Calculated properties

ordered Mo0.5W2.5RuCN [C2] by LDA (remark: doubtful: it includes the strain energy of another functional's geometry) => formation energy -0.1 eV atom⁻¹
BeBiCa2Sb [Cmc21] by r2SCAN => formation energy -0.7 eV atom⁻¹
Ag2In intermetallic [R3m] by r2SCAN => formation energy 0.0 eV atom⁻¹
V3MoW [Cmcm] by GAM => formation energy 0.0 eV atom⁻¹
strontium bromide (SrBr2) [Pnma] by r2SCAN => formation energy -2.5 eV atom⁻¹; vs measured: SrBr2 (P4/n): formation enthalpy = -717.6 kJ/mol, or -2.479 eV/atom (298 K)
LuInP2O8 [I-4m2] by LAK => formation energy -2.8 eV atom⁻¹
Pd7Tl [I4/mmm] by r2SCAN+SOC => formation energy -0.1 eV atom⁻¹
Sr2YScPt4Zn2 [C222] by r2SCAN => formation energy -0.9 eV atom⁻¹
Ag2Ba4CCo2N [I4/mmm] by MACE-MPA-0 (machine-learned potential) => formation energy -0.1 eV atom⁻¹
InGaS2Se [Cmc21] by HSE06+D3(BJ) => formation energy -0.8 eV atom⁻¹
CaNNi2Si2 [I4/mmm] by MS2 (remark: doubtful: it includes the strain energy of another functional's geometry) => formation energy -0.7 eV atom⁻¹
tungsten hafnium sulfide (WHf3S8) [P-6m2] by rVV10 => formation energy -1.3 eV atom⁻¹